Relaxed structures from a DFT study of these cases:
- interstitial C in TiSi2 (Cmcm)
- interstitial C next to a vacancy of Ti in TiSi2 (Cmcm)
- C on Si's site in TiSi2 (Cmcm)
- interstitial C next to a vacancy of Si in TiSi2 (Cmcm)

They can include metastable forms and reference structures, such as a clean host or a free molecule. Learned potentials proposed many of the starting structures, and made any amorphous part.

A periodic cell (CSi143Ti72), relaxed in r2SCAN:
216
Lattice="-10.5825 0 -10.6963 10.5825 0 -10.6963 10.5825 -13.5139 0" pbc="T T T"
Si 1.786 -3.379 -20.489
Ti 7.057 -12.121 -18.718
Ti 10.586 -12.12 -18.719
Si 8.817 -10.129 -18.718
Si 3.528 -7.539 -18.72
Si 7.049 -7.545 -18.717
Ti 1.835 -5.325 -18.71
Ti 5.22 -5.325 -18.71
Si 0.037 -3.378 -18.713
Si -1.757 -0.79 -18.717
Si 1.75 -0.771 -18.725
C 3.528 -3.389 -18.325
Si 1.892 -3.394 -17.037
Si 5.163 -3.394 -17.037
Ti 3.528 -1.435 -16.995
Si 8.823 -12.728 -16.936
Si 12.349 -12.723 -16.933
Si 7.055 -10.142 -16.935
Si 10.581 -10.139 -16.937
Ti 5.291 -8.157 -16.936
Ti 8.812 -8.149 -16.938
Si 3.528 -6.005 -16.908
Si 7.028 -5.959 -16.947
Si -1.742 -3.384 -16.94
Ti 0.02 -1.403 -16.944
Ti 7.057 -12.121 -15.152
Ti 10.586 -12.12 -15.153
Ti 14.11 -12.113 -15.151
Si 5.292 -10.134 -15.151
Si 8.819 -10.129 -15.153
Si 12.346 -10.128 -15.153
Si 0.005 -7.535 -15.156
Si 7.05 -7.535 -15.156
Si 10.579 -7.543 -15.155
Ti -1.756 -5.364 -15.157
Ti 1.774 -5.358 -15.156
Ti 5.281 -5.358 -15.156
Ti 8.811 -5.364 -15.157
Si -3.522 -3.377 -15.154
Si 0.024 -3.376 -15.169
Si 7.031 -3.376 -15.169
Si -5.29 -0.793 -15.152
Si -1.757 -0.794 -15.155
Si 1.777 -0.797 -15.164
Si 5.278 -0.797 -15.164
Ti 3.528 -12.122 -15.149
Si 3.528 -7.568 -15.141
Si 3.528 -3.368 -15.13
Si 5.291 -12.734 -13.367
Si 8.82 -12.73 -13.372
Si 12.348 -12.734 -13.373
Si 15.872 -12.734 -13.373
Si 3.528 -10.141 -13.368
Si 7.056 -10.139 -13.37
Si 10.582 -10.138 -13.371
Si 14.11 -10.137 -13.372
Ti 1.762 -8.151 -13.368
Ti 5.293 -8.151 -13.368
Ti 8.819 -8.149 -13.371
Ti 12.343 -8.147 -13.371
Si 0.002 -5.964 -13.37
Si 3.528 -5.972 -13.37
Si 7.053 -5.964 -13.37
Si 10.579 -5.964 -13.373
Si -1.754 -3.383 -13.379
Si 1.763 -3.382 -13.371
Si 5.292 -3.382 -13.371
Si 8.809 -3.383 -13.379
Ti -3.527 -1.397 -13.372
Ti 0.005 -1.394 -13.374
Ti 3.528 -1.393 -13.364
Ti 7.05 -1.394 -13.374
Ti 0 -12.118 -11.589
Ti 3.528 -12.114 -11.589
Ti 7.055 -12.118 -11.589
Ti 10.583 -12.118 -11.588
Ti 14.11 -12.117 -11.588
Ti 17.637 -12.118 -11.588
Si -1.764 -10.129 -11.588
Si 1.763 -10.13 -11.588
Si 5.292 -10.13 -11.588
Si 8.819 -10.129 -11.588
Si 12.346 -10.13 -11.59
Si 15.874 -10.13 -11.59
Si -3.529 -7.536 -11.586
Si -0.003 -7.543 -11.587
Si 3.528 -7.545 -11.586
Si 7.058 -7.543 -11.587
Si 10.584 -7.536 -11.586
Si 14.11 -7.541 -11.593
Ti -5.295 -5.363 -11.593
Ti -1.767 -5.361 -11.586
Ti 1.763 -5.362 -11.586
Ti 5.292 -5.362 -11.586
Ti 8.822 -5.361 -11.586
Ti 12.35 -5.363 -11.593
Si -7.055 -3.376 -11.559
Si -3.547 -3.373 -11.572
Si -0.005 -3.373 -11.585
Si 3.528 -3.374 -11.586
Si 7.06 -3.373 -11.585
Si 10.602 -3.373 -11.572
Si -8.808 -0.798 -11.578
Si -5.302 -0.798 -11.578
Si -1.765 -0.792 -11.589
Si 1.763 -0.788 -11.585
Si 5.292 -0.788 -11.585
Si 8.82 -0.792 -11.589
Si 1.768 -12.721 -9.812
Si 5.287 -12.721 -9.812
Si 8.816 -12.73 -9.806
Si 12.346 -12.726 -9.804
Si 15.874 -12.726 -9.804
Si 19.404 -12.73 -9.806
Si -0.002 -10.138 -9.806
Si 3.528 -10.137 -9.805
Si 7.057 -10.138 -9.806
Si 10.583 -10.139 -9.805
Si 14.11 -10.138 -9.804
Si 17.637 -10.139 -9.805
Ti -1.768 -8.148 -9.804
Ti 1.761 -8.149 -9.805
Ti 5.294 -8.149 -9.805
Ti 8.823 -8.148 -9.804
Ti 12.349 -8.145 -9.804
Ti 15.871 -8.145 -9.804
Si -3.547 -5.958 -9.797
Si -0.006 -5.966 -9.804
Si 3.528 -5.967 -9.804
Si 7.061 -5.966 -9.804
Si 10.602 -5.958 -9.797
Si 14.11 -5.967 -9.818
Si -5.313 -3.379 -9.793
Si -1.774 -3.383 -9.804
Si 1.761 -3.383 -9.803
Si 5.294 -3.383 -9.803
Si 8.829 -3.383 -9.804
Ti -7.055 -1.419 -9.763
Ti -3.531 -1.395 -9.805
Ti -0.003 -1.396 -9.803
Ti 3.528 -1.395 -9.803
Ti 7.058 -1.396 -9.803
Ti 10.586 -1.395 -9.805
Ti 3.528 -12.115 -8.021
Ti 7.052 -12.12 -8.023
Ti 10.58 -12.121 -8.021
Ti 14.11 -12.122 -8.021
Si 1.763 -10.129 -8.022
Si 5.292 -10.129 -8.022
Si 8.821 -10.129 -8.022
Si 12.347 -10.132 -8.022
Si 15.873 -10.132 -8.022
Si -0.004 -7.544 -8.023
Si 3.528 -7.545 -8.023
Si 7.059 -7.544 -8.023
Si 10.589 -7.545 -8.02
Ti -1.78 -5.362 -8.022
Ti 1.76 -5.362 -8.022
Ti 5.295 -5.362 -8.022
Ti 8.835 -5.362 -8.022
Si -3.564 -3.378 -8.016
Si -0.011 -3.376 -8.022
Si 3.528 -3.376 -8.022
Si 7.066 -3.376 -8.022
Si -5.278 -0.771 -8.029
Si -1.77 -0.79 -8.021
Si 1.762 -0.79 -8.021
Si 5.293 -0.79 -8.021
Si 10.609 -5.959 -6.251
Si 5.289 -12.723 -6.236
Si 8.814 -12.728 -6.24
Si 12.345 -12.728 -6.238
Si 15.875 -12.728 -6.238
Si 3.528 -10.136 -6.239
Si 7.056 -10.139 -6.241
Si 10.583 -10.142 -6.239
Si 14.11 -10.144 -6.239
Ti 12.346 -8.157 -6.24
Ti 1.761 -8.148 -6.241
Ti 5.294 -8.148 -6.241
Ti 8.826 -8.149 -6.242
Si -0.007 -5.966 -6.241
Si 3.528 -5.967 -6.241
Si 7.062 -5.966 -6.241
Si -1.785 -3.384 -6.244
Si 1.759 -3.384 -6.24
Si 5.296 -3.384 -6.24
Ti -3.548 -1.403 -6.248
Ti -0.007 -1.397 -6.24
Ti 3.528 -1.397 -6.239
Ti 7.062 -1.397 -6.24
Ti 7.052 -12.12 -4.457
Ti 10.581 -12.121 -4.456
Si 5.292 -10.128 -4.457
Si 8.819 -10.129 -4.457
Si 12.345 -10.134 -4.455
Si 3.528 -7.545 -4.458
Si 7.059 -7.543 -4.458
Ti 1.762 -5.363 -4.461
Ti 5.293 -5.363 -4.461
Si -0.005 -3.377 -4.457
Si 3.528 -3.376 -4.457
Si -1.77 -0.794 -4.459
Si 1.762 -0.793 -4.456
Si 8.817 -12.73 -2.675
Si 12.347 -12.734 -2.671
Si 7.056 -10.138 -2.675
Si 10.582 -10.139 -2.674
Ti 5.294 -8.147 -2.675
Ti 8.819 -8.149 -2.674
Si 3.528 -5.966 -2.679
Si 7.059 -5.964 -2.677
Si 1.763 -3.384 -2.675
Si 5.292 -3.384 -2.675
Ti -0.001 -1.397 -2.676
Ti 3.528 -1.4 -2.668

A periodic cell (CSi144Ti71), relaxed in r2SCAN:
216
Lattice="-10.5825 0 -10.6963 10.5825 0 -10.6963 10.5825 -13.5139 0" pbc="T T T"
Ti 7.057 -12.122 -18.719
Ti 10.584 -12.123 -18.719
Si 8.814 -10.136 -18.719
Si 7.035 -7.557 -18.719
Si 3.494 -7.448 -18.719
Ti 5.249 -5.359 -18.719
Si 3.495 -3.435 -18.719
Si -1.756 -0.808 -18.719
Si 1.764 -0.786 -18.719
Si 1.764 -3.478 -16.958
Si 8.82 -12.736 -16.94
Si 12.346 -12.735 -16.933
Si 3.551 -10.157 -16.891
Si 7.048 -10.139 -16.937
Si 10.582 -10.141 -16.939
Ti 5.286 -8.161 -16.934
Ti 8.813 -8.152 -16.941
Si 7.035 -5.976 -16.939
Si 3.429 -5.842 -16.947
Si 5.288 -3.379 -16.939
Ti 0.008 -1.411 -16.939
Ti 3.519 -1.411 -16.939
Ti 7.054 -12.124 -15.155
Ti 10.581 -12.124 -15.16
Ti 14.112 -12.124 -15.16
Si 8.814 -10.136 -15.161
Si 12.346 -10.132 -15.155
Si 7.049 -7.545 -15.155
Si 10.579 -7.547 -15.158
Ti -1.762 -5.36 -15.15
Ti 5.289 -5.36 -15.15
Ti 8.808 -5.358 -15.167
Si -3.521 -3.369 -15.157
Si 7.049 -3.369 -15.157
Si -5.288 -0.785 -15.155
Si -1.76 -0.796 -15.156
Si 1.764 -0.81 -15.155
Si 5.288 -0.796 -15.156
Ti 3.533 -12.136 -15.138
Si 1.764 -10.173 -15.117
Si 5.298 -10.129 -15.141
Si -0.055 -7.459 -15.133
Si 3.582 -7.459 -15.133
Ti 1.764 -5.346 -15.107
Si 0.003 -3.362 -15.139
Si 3.524 -3.362 -15.139
Si 5.295 -12.728 -13.365
Si 8.815 -12.728 -13.376
Si 12.346 -12.733 -13.382
Si 15.878 -12.728 -13.376
Si 3.536 -10.138 -13.357
Si 7.055 -10.146 -13.37
Si 10.574 -10.138 -13.383
Si 14.119 -10.138 -13.383
Ti 5.302 -8.152 -13.354
Ti 8.808 -8.152 -13.387
Ti 1.764 -8.146 -13.383
Ti 12.346 -8.146 -13.358
Si 7.055 -5.968 -13.37
Si 10.565 -5.944 -13.406
Si -1.764 -3.379 -13.368
Si 1.764 -3.366 -13.358
Si 5.292 -3.379 -13.368
Si 8.818 -3.379 -13.373
Ti -3.528 -1.393 -13.37
Ti -0.004 -1.388 -13.365
Ti 3.531 -1.388 -13.365
Ti 7.055 -1.393 -13.37
Si -0.018 -5.944 -13.335
Si 3.545 -5.944 -13.335
Ti -0.002 -12.124 -11.581
Ti 3.529 -12.124 -11.581
Ti 7.056 -12.124 -11.585
Ti 10.577 -12.136 -11.602
Ti 14.115 -12.136 -11.602
Ti 17.637 -12.124 -11.585
Si 12.346 -10.173 -11.624
Si -1.768 -10.136 -11.579
Si 1.764 -10.132 -11.585
Si 5.296 -10.136 -11.579
Si 8.812 -10.129 -11.6
Si 15.88 -10.129 -11.6
Si -3.533 -7.545 -11.586
Si -0.004 -7.547 -11.583
Si 3.531 -7.547 -11.583
Si 7.061 -7.545 -11.586
Si 10.528 -7.459 -11.608
Si 14.165 -7.459 -11.608
Ti -5.293 -5.36 -11.59
Ti -1.774 -5.358 -11.573
Ti 1.764 -5.355 -11.583
Ti 5.302 -5.358 -11.573
Ti 8.821 -5.36 -11.59
Ti 12.346 -5.346 -11.634
Si -3.534 -3.369 -11.584
Si -0.005 -3.367 -11.58
Si 3.532 -3.367 -11.58
Si 7.061 -3.369 -11.584
Si 10.586 -3.362 -11.602
Si -8.819 -0.81 -11.586
Si -5.295 -0.796 -11.585
Si -1.767 -0.785 -11.586
Si 1.764 -0.787 -11.589
Si 5.294 -0.785 -11.586
Si 8.822 -0.796 -11.585
Ti 12.346 -8.157 -10.019
Si 10.559 -10.157 -9.85
Si 14.134 -10.157 -9.85
Si 1.764 -12.735 -9.808
Si 5.29 -12.736 -9.801
Si 8.822 -12.721 -9.804
Si 12.346 -12.725 -9.813
Si 15.871 -12.721 -9.804
Si 19.402 -12.736 -9.801
Si -0.001 -10.141 -9.802
Si 3.528 -10.141 -9.802
Si 7.062 -10.139 -9.804
Si 17.631 -10.139 -9.804
Ti -1.769 -8.152 -9.8
Ti 1.764 -8.15 -9.805
Ti 5.297 -8.152 -9.8
Ti 8.824 -8.161 -9.806
Ti 15.868 -8.161 -9.806
Si -3.548 -5.976 -9.801
Si -0.005 -5.97 -9.8
Si 3.533 -5.97 -9.8
Si 7.075 -5.976 -9.801
Si 10.681 -5.842 -9.794
Si 14.012 -5.842 -9.794
Si 12.346 -3.478 -9.783
Si -5.294 -3.379 -9.802
Si -1.77 -3.378 -9.8
Si 1.764 -3.377 -9.8
Si 5.297 -3.378 -9.8
Si 8.822 -3.379 -9.802
Ti -7.063 -1.411 -9.801
Ti -3.527 -1.392 -9.804
Ti 0 -1.388 -9.801
Ti 3.527 -1.388 -9.801
Ti 7.055 -1.392 -9.804
Ti 10.591 -1.411 -9.801
Ti 3.526 -12.123 -8.022
Ti 7.053 -12.122 -8.022
Ti 10.591 -12.085 -8.022
Ti 14.101 -12.085 -8.022
Si 1.764 -10.135 -8.022
Si 5.296 -10.136 -8.022
Si 8.829 -10.125 -8.022
Si 12.346 -10.118 -8.022
Si 15.864 -10.125 -8.022
C 12.346 -8.189 -8.022
Si 7.075 -7.557 -8.022
Si -0.004 -7.547 -8.022
Si 3.532 -7.547 -8.022
Si 10.616 -7.448 -8.022
Ti -1.781 -5.361 -8.022
Ti 1.764 -5.361 -8.022
Ti 5.308 -5.361 -8.022
Ti 8.861 -5.359 -8.022
Si -3.542 -3.374 -8.022
Si -0.005 -3.373 -8.022
Si 3.532 -3.373 -8.022
Si 7.069 -3.374 -8.022
Si 10.615 -3.435 -8.022
Si -5.299 -0.808 -8.022
Si -1.765 -0.784 -8.022
Si 1.764 -0.786 -8.022
Si 5.293 -0.784 -8.022
Si 10.681 -5.842 -6.251
Si 5.29 -12.736 -6.243
Si 8.822 -12.721 -6.241
Si 12.346 -12.725 -6.232
Si 15.871 -12.721 -6.241
Si 10.559 -10.157 -6.194
Si 3.528 -10.141 -6.242
Si 7.062 -10.139 -6.241
Ti 1.764 -8.15 -6.24
Ti 5.297 -8.152 -6.244
Ti 8.824 -8.161 -6.238
Si -0.005 -5.97 -6.244
Si 3.533 -5.97 -6.244
Si 7.075 -5.976 -6.243
Si -1.77 -3.378 -6.244
Si 1.764 -3.377 -6.245
Si 5.297 -3.378 -6.244
Si 8.822 -3.379 -6.243
Ti -3.527 -1.392 -6.241
Ti 0 -1.388 -6.244
Ti 3.527 -1.388 -6.244
Ti 7.055 -1.392 -6.241
Ti 12.346 -8.157 -6.025
Ti 7.056 -12.124 -4.459
Si 5.296 -10.136 -4.465
Si 3.531 -7.547 -4.462
Si 7.061 -7.545 -4.459
Ti 1.764 -5.355 -4.461
Ti 5.302 -5.358 -4.471
Si -0.005 -3.367 -4.465
Si 3.532 -3.367 -4.465
Si -1.767 -0.785 -4.459
Si 1.764 -0.787 -4.455
Ti 10.577 -12.136 -4.442
Si 8.812 -10.129 -4.444
Si 8.815 -12.728 -2.668
Si 12.346 -12.733 -2.663
Si 7.055 -10.146 -2.674
Si 10.574 -10.138 -2.661
Ti 5.302 -8.152 -2.69
Ti 8.808 -8.152 -2.658
Si 7.055 -5.968 -2.674
Si 3.545 -5.944 -2.71
Si 1.764 -3.366 -2.686
Si 5.292 -3.379 -2.677
Ti -0.004 -1.388 -2.68
Ti 3.531 -1.388 -2.68
Si 3.524 -3.362 -0.906

A periodic cell (CSi143Ti72), relaxed in r2SCAN:
216
Lattice="-10.5825 0 -10.6963 10.5825 0 -10.6963 10.5825 -13.5139 0" pbc="T T T"
Si 7.057 -10.134 -20.497
Si 1.833 -3.407 -20.479
Ti 7.06 -12.12 -18.719
Ti 10.594 -12.123 -18.719
Si 5.292 -10.12 -18.719
Si 8.825 -10.137 -18.719
Si 3.528 -7.467 -18.719
Si 7.056 -7.528 -18.719
Ti 1.714 -5.386 -18.719
Ti 5.341 -5.386 -18.719
Si 0.058 -3.381 -18.719
C 3.528 -1.273 -18.719
Si 1.753 -0.889 -18.719
Si -1.748 -0.792 -18.719
Si 3.528 -5.842 -16.951
Si 1.833 -3.407 -16.958
Si 5.222 -3.407 -16.958
Si 8.826 -12.73 -16.937
Si 12.327 -12.736 -16.909
Si 3.528 -10.125 -16.941
Si 7.057 -10.134 -16.94
Si 10.586 -10.144 -16.936
Ti 8.822 -8.155 -16.939
Ti 5.289 -8.141 -16.938
Si 7.058 -5.966 -16.927
Si -1.749 -3.385 -16.941
Ti 0.009 -1.4 -16.923
Ti 3.528 -1.339 -16.719
Ti 3.528 -12.117 -15.162
Ti 7.06 -12.115 -15.162
Si 1.764 -10.121 -15.162
Si 5.291 -10.121 -15.162
Si 8.819 -10.128 -15.154
Si 10.584 -7.551 -15.155
Si -0.002 -7.548 -15.153
Si 3.528 -7.501 -15.176
Si 7.057 -7.548 -15.153
Ti -1.762 -5.368 -15.153
Ti 8.817 -5.368 -15.153
Si 0.033 -3.381 -15.176
Si 7.022 -3.381 -15.176
Si -5.284 -0.784 -15.163
Si -1.758 -0.789 -15.156
Ti 10.577 -12.115 -15.146
Ti 14.11 -12.118 -15.136
Si 12.345 -10.131 -15.147
Ti 1.759 -5.38 -15.126
Ti 5.296 -5.38 -15.126
Si 3.528 -3.403 -15.125
Si 1.712 -0.77 -15.091
Si 5.343 -0.77 -15.091
Si 5.299 -12.7 -13.397
Si 8.819 -12.733 -13.37
Si 3.528 -10.138 -13.377
Si 7.055 -10.135 -13.376
Si 10.582 -10.135 -13.365
Si 14.11 -10.138 -13.364
Ti 8.819 -8.151 -13.37
Ti 1.766 -8.149 -13.375
Ti 5.289 -8.149 -13.375
Ti 12.349 -8.149 -13.366
Si -0.004 -5.974 -13.365
Si 3.528 -5.973 -13.356
Si 7.059 -5.974 -13.365
Si 10.578 -5.974 -13.376
Si -1.764 -3.391 -13.37
Si 1.754 -3.389 -13.352
Si 5.301 -3.389 -13.352
Si 8.819 -3.391 -13.37
Ti -3.513 -1.399 -13.394
Ti 3.528 -1.401 -13.36
Si 12.338 -12.7 -13.344
Si 15.882 -12.7 -13.344
Ti -0.015 -1.399 -13.347
Ti 7.07 -1.399 -13.347
Ti -0.005 -12.115 -11.595
Ti 3.528 -12.118 -11.605
Ti 7.06 -12.115 -11.595
Ti 10.577 -12.115 -11.579
Ti 14.11 -12.117 -11.579
Ti 17.643 -12.115 -11.579
Si -1.764 -10.128 -11.586
Si 1.763 -10.131 -11.594
Si 5.292 -10.131 -11.594
Si 8.819 -10.128 -11.586
Si 12.346 -10.121 -11.579
Si 15.874 -10.121 -11.579
Si 0.002 -7.551 -11.586
Si 3.528 -7.556 -11.585
Si 7.053 -7.551 -11.586
Si -3.525 -7.548 -11.588
Si 10.58 -7.548 -11.588
Si 14.11 -7.501 -11.565
Ti -5.286 -5.38 -11.614
Ti -1.765 -5.368 -11.587
Ti 1.76 -5.369 -11.578
Ti 5.295 -5.369 -11.578
Ti 8.82 -5.368 -11.587
Ti 12.341 -5.38 -11.614
Si -3.561 -3.381 -11.565
Si -0.011 -3.381 -11.578
Si 3.528 -3.381 -11.58
Si 7.066 -3.381 -11.578
Si 10.616 -3.381 -11.565
Si -8.871 -0.77 -11.649
Si -5.239 -0.77 -11.649
Si -1.769 -0.789 -11.585
Si 1.757 -0.784 -11.578
Si 5.298 -0.784 -11.578
Si 8.824 -0.789 -11.585
Ti -7.055 -1.339 -10.022
Si 1.744 -12.736 -9.832
Si 5.311 -12.736 -9.832
Si 8.811 -12.73 -9.804
Si 12.343 -12.722 -9.798
Si 15.877 -12.722 -9.798
Si 19.409 -12.73 -9.804
Si 3.528 -10.16 -9.81
Si 0.003 -10.144 -9.805
Si 7.052 -10.144 -9.805
Si 10.58 -10.134 -9.801
Si 14.11 -10.125 -9.8
Ti -1.761 -8.155 -9.802
Ti 1.767 -8.163 -9.802
Ti 5.288 -8.163 -9.802
Ti 8.816 -8.155 -9.802
Ti 12.349 -8.141 -9.803
Ti 15.871 -8.141 -9.803
Si -3.524 -5.966 -9.813
Si -0.003 -5.974 -9.802
Si 3.528 -5.976 -9.803
Si 7.058 -5.974 -9.802
Si 10.579 -5.966 -9.813
Si 14.11 -5.842 -9.79
Si -5.36 -3.407 -9.782
Si -1.778 -3.385 -9.799
Si 1.761 -3.383 -9.801
Si 5.294 -3.383 -9.801
Si 8.833 -3.385 -9.799
Ti -3.537 -1.4 -9.817
Ti -0.008 -1.394 -9.801
Ti 3.528 -1.394 -9.805
Ti 7.063 -1.394 -9.801
Ti 10.592 -1.4 -9.817
Ti 3.528 -12.175 -8.022
Ti 7.043 -12.123 -8.022
Ti 10.578 -12.12 -8.022
Ti 14.11 -12.116 -8.022
Si 1.768 -10.154 -8.022
Si 5.287 -10.154 -8.022
Si 8.812 -10.137 -8.022
Si 12.346 -10.12 -8.022
Si 3.528 -7.551 -8.022
Si 0.002 -7.549 -8.022
Si 7.053 -7.549 -8.022
Si 10.582 -7.528 -8.022
Ti -1.766 -5.364 -8.022
Ti 1.762 -5.366 -8.022
Ti 5.293 -5.366 -8.022
Ti 8.821 -5.364 -8.022
Si -3.585 -3.381 -8.022
Si -0.008 -3.377 -8.022
Si 3.528 -3.376 -8.022
Si 7.063 -3.377 -8.022
Si -5.28 -0.889 -8.022
Si -1.78 -0.792 -8.022
Si 1.76 -0.788 -8.022
Si 5.295 -0.788 -8.022
Si 5.311 -12.736 -6.213
Si 8.811 -12.73 -6.241
Si 12.343 -12.722 -6.246
Si 15.877 -12.722 -6.246
Si 3.528 -10.16 -6.235
Si 7.052 -10.144 -6.239
Si 10.58 -10.134 -6.243
Ti 1.767 -8.163 -6.242
Ti 5.288 -8.163 -6.242
Ti 8.816 -8.155 -6.242
Ti 12.349 -8.141 -6.242
Si -0.003 -5.974 -6.242
Si 3.528 -5.976 -6.242
Si 7.058 -5.974 -6.242
Si 10.579 -5.966 -6.231
Si -1.778 -3.385 -6.245
Si 1.761 -3.383 -6.243
Si 5.294 -3.383 -6.243
Ti -3.537 -1.4 -6.227
Ti -0.008 -1.394 -6.244
Ti 3.528 -1.394 -6.239
Ti 7.063 -1.394 -6.244
Ti 10.577 -12.115 -4.466
Si 5.292 -10.131 -4.45
Si 8.819 -10.128 -4.458
Si 3.528 -7.556 -4.46
Si 7.053 -7.551 -4.459
Ti 1.76 -5.369 -4.466
Ti 5.295 -5.369 -4.466
Si -0.011 -3.381 -4.466
Si 3.528 -3.381 -4.464
Si 7.066 -3.381 -4.466
Si -1.769 -0.789 -4.46
Si 1.757 -0.784 -4.467
Ti 7.06 -12.115 -4.45
Si 8.819 -12.733 -2.674
Si 12.338 -12.7 -2.701
Si 7.055 -10.135 -2.669
Si 10.582 -10.135 -2.679
Ti 8.819 -8.151 -2.674
Ti 5.289 -8.149 -2.67
Si 3.528 -5.973 -2.689
Si 7.059 -5.974 -2.68
Si 1.754 -3.389 -2.692
Si 5.301 -3.389 -2.692
Ti -0.015 -1.399 -2.697
Ti 3.528 -1.401 -2.685
Si 3.528 -3.403 -0.92
